With r2SCAN+rVV10, we obtain for α-PbO2-structured TiO2 with 3 Zr replacing Ti for every 8 formula units (single quasirandom supercell with P1 symmetry at zero stress) (remark: not checked against measurements; the α-PbO2-type cell's phonons weren't tested) an average Zr–ligand bond length of 2.072 angstrom, an effective coordination number (ECoN) of Zr of 5.7, an average Ti–ligand bond length of 1.941 angstrom and an effective coordination number (ECoN) of Ti of 5.3.
Calculations on the (010) 180° DW in polar Pca21-phase ZrO2 (with the tetragonal pattern reversed and the polar layers in register, which is locally Pbca, strained across the polar axis by 0% along a and -3% along b) with r2SCAN+rVV10 yield an average bond length of Zr in the domain interior of 2.149 angstrom, an average bond length of Zr at the domain wall of 2.147 angstrom and a mean bond length about Zr atoms at the energy maximum along the wall-migration path of 2.136 angstrom.
Calculations on the (010) 180° DW in polar Pca21-phase Zr0.944Ti0.056O2 (tetragonal distortion pattern preserved across the wall, polar layers aligned, single random configuration of 216 sites) with r2SCAN+rVV10 yield an average bond length of Zr in the domain interior of 2.159 angstrom, an average bond length of Ti in the domain interior of 2.084 angstrom and an average bond length of Zr at the domain wall of 2.207 angstrom.